compound & symmetry & case & method & result \\
\hline
Mn$_{3}$Sb(PO$_{4}$)$_{4}$ & Cm & - & r2SCAN+U & atomic volume 12 Å^3/atom \\
RbPuCl6 & P-31c & - & r2SCAN+rVV10 & magnitude of the spin contribution to the plutonium magnetic moment in the presence of SOC 2.94 μ_B \\
Mg$_{3}$Fe$_{3}$(AsO$_{4}$)$_{4}$ & P2$_{1}$/c & - & r2SCAN+U & atomic volume 12 Å^3/atom \\
La2ICl5 & Pm & - & HSE06 hybrid DFT & theoretical E$_{gap}$ 4.7 eV \\
Rh$_{13}$Ir$_{3}$ & Amm2 & 193Ir Mössbauer parameters & r2SCAN meta-GGA & mean IS (vs. metallic Ir) 0.58 mm/s \\
SrAu$_{2}$S$_{4}$ & I4$_{1}$/a & - & r2SCAN meta-GGA & shear elastic modulus 20.7 GPa; Young modulus 55.6 GPa; Poisson's ratio 0.34; density 6.37 g/cm³; B 53.9 GPa; universal elastic anisotropy index 2.7 \\
LaAgAs$_{2}$ & Pbcm & - & r2SCAN meta-GGA & elastic constant C$_{11}$ 139 GPa; elastic constant C$_{12}$ 49.4 GPa; elastic constant C$_{13}$ 38.7 GPa; elastic constant C$_{22}$ 108 GPa; elastic constant C$_{23}$ 43.5 GPa; elastic constant C$_{33}$ 147 GPa \\
Ti$_{3}$Zn$_{4}$ & R-3 & - & r2SCAN meta-GGA & principal component of the electric field gradient at the titanium site 2.90 ×10²¹ V/m²; Ti quadrupolar asymmetry parameter η$_{Q}$ 0.65; size of the Ti NMR quadrupolar coupling C$_{Q}$ 17.3 MHz; highest pure quadrupole resonance frequency of titanium 3.55 MHz \\
Y$_{2}$Ag$_{3}$AuAl$_{4}$ & P-4m2 & - & r2SCAN meta-GGA & plasma frequency ω$_{p}$ 5.53 eV; root-mean-square Fermi velocity 7.17 ×10⁵ m/s; product of resistivity and mean free path 12.1 ×10⁻¹⁶ Ω m²; lowest Drude plasma frequency 4.99 eV; largest principal plasma frequency 5.78 eV; product of bulk resistivity and mean free path (ρ$_{0λ}$) along the optimal axis 10.9 ×10⁻¹⁶ Ω m² \\
BaRhSi2 & Cmcm & - & r2SCAN meta-GGA & ⟨q$_{Bader}$⟩(Ba) 1.20 e; ⟨q$_{Bader}$⟩(Rh) -1.37 e; ⟨q$_{Bader}$⟩(Si) 0.09 e \\
CoMnBr$_{4}$ & C2/m & - & r2SCAN+U+rVV10 & largest magnetic moment from the spin density integrated over an atomic sphere 4.55 μ_B \\
Bi$_{4}$V$_{2}$O$_{11}$ & P2$_{1}$/c & - & r2SCAN meta-GGA & hole effective mass at 20 degrees from the crystallographic a direction 3.9 mₑ; hole effective mass at 20° from the normal to the ab plane 7.1 mₑ; b-axis hole effective mass 23 mₑ \\
La$_{8}$Ge$_{5}$As & I-4 & - & r2SCAN meta-GGA & elastic constant C$_{11}$ 99.2 GPa; elastic constant C$_{12}$ 32.3 GPa; elastic constant C$_{13}$ 31.4 GPa; elastic constant C$_{33}$ 97.4 GPa; elastic constant C$_{44}$ 25.4 GPa; elastic constant C$_{66}$ 25.6 GPa \\
LaMgPt$_{2}$Ga & I-4m2 & - & r2SCAN meta-GGA & principal component of the electric field gradient at the lanthanum site 12.1 ×10²¹ V/m²; La quadrupolar asymmetry parameter η$_{Q}$ 0.00; size of the La NMR quadrupolar coupling C$_{Q}$ 60.0 MHz; highest pure quadrupole resonance frequency of lanthanum 12.9 MHz; principal component of the electric field gradient at the magnesium site -0.12 ×10²¹ V/m²; Mg quadrupolar asymmetry parameter η$_{Q}$ 0.00 \\
Y$_{6}$BiAs$_{3}$P$_{2}$ & C2/m & - & r2SCAN+rVV10 & elastic constant C$_{46}$ -8.9 GPa \\
Ba$_{2}$SrF$_{8}$ & C2/m & - & r2SCAN shifted to the HSE06 gap & n at 589 nm along the indicatrix axis 34° from the crystallographic c axis 1.53; real part of the refractive index for E ∥ b at 589 nm 1.54; index of refraction at 589 nm along a principal axis tilted 11° from a 2.08 \\